Calculated properties

Calculations on Cu3BSe4 [I-42m] with r2SCAN+rVV10 yield a ρ of 5.87 g/cc, an energy relative to the most stable decomposition products of -16 meV atom⁻¹, a cohesive energy Ec of 3.91 eV per atom and a DOS(EF) of 0.57 per eV per atom.
Calculations on U2Pt3Al [P63/mmc] with DFT-r2SCAN yield a ρ of 16.41 g/cc, an energy relative to the most stable decomposition products of -2 meV atom⁻¹, a cohesive energy Ec of 6.20 eV per atom and a DOS(EF) of 0.58 per eV per atom.
With DFT-r2SCAN, we obtain for Ti3Ir3Al2 [P4/mmm] a ρ of 10.69 g/cc, an energy relative to the most stable decomposition products of 128 meV atom⁻¹, a cohesive energy Ec of 6.18 eV per atom and a DOS(EF) of 0.53 per eV per atom.
With r2SCAN+rVV10, we obtain for AgRhTe4 [#10] a ρ of 7.60 g/cc, an energy relative to the most stable decomposition products of 27 meV atom⁻¹, a cohesive energy Ec of 3.38 eV per atom and a DOS(EF) of 0.34 per eV per atom.